With HSE06 hybrid DFT, we obtain for the tetragonal ordered W$_{1.5}$Mo$_{0.5}$Cr (101) surface in #123 (11.6 Å film) (remark: doubtful: it includes the strain energy of another functional's geometry) a surface energy of 4.00 J/m2.